Computed values

When W3Mo4 in R3m is calculated with PET-OMat-S (machine-learned potential), the lowest ω_opt(Γ) (< 0 if imaginary) is 30.07 cm^-1. When beta-Mg3As2 in P-3m1 is calculated with PBE, the calculated lowest direct band-gap energy E_dir is 0.858 eV. When Mg3As2 (cubic, Ia-3) is measured, the band gap is 2.6 eV.